Cu3Al3Si5P8Se4 [#82], carriers: holes by HSE06 with spin-orbit coupling where it matters, at 300 K -> hole density-of-states effective mass (HSE06) 1.19 m0
PbI2 [#58] by HSE06 with spin-orbit coupling where it matters, at 300 K -> hole density-of-states effective mass (HSE06) 1.33 m0
MgCdTe2 [#122] by HSE06 with spin-orbit coupling where it matters, at 300 K -> hole density-of-states effective mass (HSE06) 1.04 m0
In2AlP3 [#36] by HSE06 with spin-orbit coupling where it matters, at 300 K -> hole density-of-states effective mass (HSE06) 0.72 m0
ZnAl2GeN4 [#31] by HSE06 with spin-orbit coupling where it matters, at 300 K -> hole density-of-states effective mass (HSE06) 2.59 m0
Cu3Ga3Si5P8S4 [#82], carriers: holes by HSE06 with spin-orbit coupling where it matters, at 300 K -> hole density-of-states effective mass (HSE06) 1.35 m0
CdIn2GeN4 [#121] by HSE06 with spin-orbit coupling where it matters, at 300 K -> hole density-of-states effective mass (HSE06) 1.18 m0
Al3AsS3 [#7] by HSE06 with spin-orbit coupling where it matters, at 300 K -> hole density-of-states effective mass (HSE06) 5.20 m0
SrBe2P2 [I4/mmm] by HSE06 with spin-orbit coupling where it matters, at 300 K -> hole density-of-states effective mass (HSE06) 0.70 m0
MgBe4Se2S3 [P3m1] by HSE06 with spin-orbit coupling where it matters, at 300 K -> hole density-of-states effective mass (HSE06) 0.98 m0
InAlP2 [#115] by HSE06 with spin-orbit coupling where it matters, at 300 K -> hole density-of-states effective mass (HSE06) 0.59 m0
Mg3In2AlP3Se2S [#26] by HSE06 with spin-orbit coupling where it matters, at 300 K -> hole density-of-states effective mass (HSE06) 1.16 m0